| crystal | system | method | remark | result |
|---|---|---|---|---|
| chlorine substituting for oxygen in amorphous indium gallium oxide with In:Ga = 1:2 | charge -1, as a chloride ion, with two electrons trapped near it, with Cl bonded to Ga at 2.27 Å | DFT-r2SCAN | a learned potential made the glass; in a larger cell the conduction band may take its electrons | highest harmonic wavenumber of the defect with the host atoms frozen 292 1/cm; Bader charge q_Bader of that Cl -0.64 e |
| amorphous SiO2 with 4.1×10¹⁴ OH/cm² | tetrakis(dimethylamido)hafnium adsorbed on a full inhibitor layer of butyl(dimethylamino)dimethylsilane (bound by SiMe2(nBu)(NMe2) + H* → SiC6H15* + C2H7N; 2.1 per nm²), 10 Pa gas pressure, 1.45 nm² cell | transition-state theory on r2SCAN+rVV10 | not checked against measurements; one patch of a glass that a learned potential made; the slab has a lower form; with estimated vibrations | log₁₀ of the equilibrium fractional surface coverage of the undissociated molecule at 250 °C, reactions excluded -8.1 |
| amorphous Al2O3 with 7.2 OH per nm² | reaction O-H* + Ru(C6H6)(chd) → O-Ru(chd)(C6H6·H)* (Ru(C6H6)(chd) = (benzene)(1,3-cyclohexadiene)ruthenium), 1.11 nm² cell, gas at 10 Pa | transition-state theory on r2SCAN+rVV10 | this method missed its lab check on sticking probabilities; a lower path may exist; includes a surface proton's move; one patch of a glass that a learned potential made; the slab has a lower form; with estimated vibrations | lg(A/s⁻¹) for the forward reaction of the adsorbed reactant, T = 250 °C 11.2; base-10 logarithm of the unimolecular rate constant from the adsorbed state in s⁻¹ at 250 °C -7.3 |
| bond cleavage in adsorbed SiIN(C(CH3)(NCH(CH3)2))(CH(CH3)2) yielding the adsorbates iPr-amd and SiI on silicon-terminated CoSi2(111) | iPr-amd: N,N'-diisopropylacetamidinate | rev-vdW-DF2 | this method missed its lab check | intrinsic activation energy of the surface step, from the adsorbed reactant 1.24 eV |
| Ta(NH2)I4_ads → Ta(HI)(NH)I3_ads on TaN(10-11) (ε phase, N surface termination) | - | harmonic transition-state theory on rev-vdW-DF2 | this method missed its lab check on barriers; the barrier may be far too high, as the path may not begin at the reactant's lowest pose; only an estimate, as no saddle converged; a reactant or product has no intact minimum | log10(kf/s⁻¹) at 200 °C -17.7; log10(kf/s⁻¹) at 300 °C -12.1; log10(kf/s⁻¹) at 400 °C -8.2 |
| hydrogen-terminated silicon (111) surface with a single hydrogen atom on every outermost silicon atom | ordered monolayer of the alkyne C8H6 (Si-H* + R-C≡CH → Si-CH=CHR*, R = phenyl), 3.91 × 10¹⁴ molecules/cm², 2 per cell | BEEF-vdW on rev-vdW-DF2 geometries | this kind of calculation missed its lab check; such changes were mostly too negative | work function change upon coating (vacuum level shift, no band bending) -0.92 eV |
| reaction Ti(N(CH3)2)2Cp(NH)* → Ti(N(CH3)2)2CpN* + H* on N/Ti-terminated TiN(100) | - | optB88-vdW//rev-vdW-DF2 | this method puts whole depositions too far uphill | reaction energy for separately adsorbed reactants and products 0.73 eV |
| O at the Σ17 (410) symmetric tilt grain boundary ([001] tilt axis) in fcc Cu | A = 0.79 nm² per solute | DFT-r2SCAN | this method missed its lab check | min E_seg vs. interstitial solute in bulk Cu (E_seg < 0: segregation favored) -1.31 eV |